amorphous phase of Si2N2O, reaction Si-N + HBr → Si-Br + H-N of one molecule with one Si-N bond, at one 1.75 Å bond picked as typical, with the attacked Si bonded to 2 O and 2 N, and the leaving N to 3 Si at angles of 131° and 132° to the bond, in the product
functional: r²SCAN+rVV10
remark: a learned potential made the glass
atoms-in-molecules (AIM) charge on the Si undergoing attack: 3.07 e
QTAIM charge of the leaving N atom: -1.96 e
atoms-in-molecules (AIM) net charge of the molecule's bromine: -0.67 e
Bader charge q(H) of the transferred atom: 0.43 e

amorphous indium gallium zinc oxide with an atomic ratio of In:Ga:Zn = 3:1:2, In atom (bonded to 6 O; 3.93 Å from the defect) at an O vacancy holding one H (charge -1; as H on metal; the missing O was bonded to 2 In and 1 Ga; nearest metals Ga at 1.8 Å, In at 2.2 Å, In at 2.4 Å, Ga at 3.4 Å and Zn at 3.5 Å)
functional: LAK on r²SCAN geometries
remark: such values missed their lab check, which had only other elements; a learned potential made the glass; it may ionize in a larger cell; metals trap two of the electrons, and in HSE06 such forms are almost never as stable as charge +1; the sign means little, as η is near 1
C_Q(¹¹⁵In): -255 MHz